{"formula": "RhPdZnGa intermetallic", "sg": "F-43m", "xc": "r2SCAN", "density of states within about 0.2 eV of the Fermi energy [states/eV per atom]": 0.438, "average Fermi velocity [10⁵ m/s]": 5.375, "intraband plasma frequency ω_p (isotropic average) [eV]": 5.896, "directionally averaged resistivity–mean free path product [10⁻¹⁶ Ω m²]": 11.12}
{"formula": "TiNbV₄ intermetallic", "sg": "F-43m", "xc": "r2SCAN", "crystal density [g cm⁻³]": 6.411, "average distance from each atom to its closest neighbor [Å]": 2.650, "unit-cell edge length a [Å]": 7.094, "average nearest-neighbor distance at the 16-coordinate Ti site [Å]": 2.973}